Computed values

- one Rh atom on free-standing pristine monolayer GaS: r²SCAN+rVV10 (remark: this method missed its lab check; may not be converged) transition-state energy relative to the isolated atom, for passage through the sheet -2.17 eV, E_f of the penetration transition state (μ_Rh = bulk Rh) 3.61 eV
- Na single atom + V_S(top) in free-standing 1H-TaS₂ monolayer: r²SCAN+rVV10 on rev-vdW-DF2 geometries (remark: this method missed its lab check; noisy, as this method makes the sheet falsely magnetic) transition-state energy relative to the isolated atom, for passage through the sheet 2.06 eV, energy relative to an adatom on the pristine sheet at the transition state for passing through 5.15 eV
- one Al atom on unsupported 1T-PtSe₂ monolayer with one missing Pt atom: rev-vdW-DF2 on r²SCAN+rVV10 geometries (remark: the same calculation in r2SCAN+rVV10 missed its lab check) transition-state energy relative to the isolated atom, for passage through the sheet -2.25 eV, energy relative to an adatom on the pristine sheet at the transition state for passing through -0.37 eV
- one silver atom on an unsupported, defect-free monolayer of 1T-HfS₂: rev-vdW-DF2 on r²SCAN+rVV10 geometries (remark: the same calculation in r2SCAN+rVV10 missed its lab check; may not be converged) transition-state energy relative to the isolated atom, for passage through the sheet 1.80 eV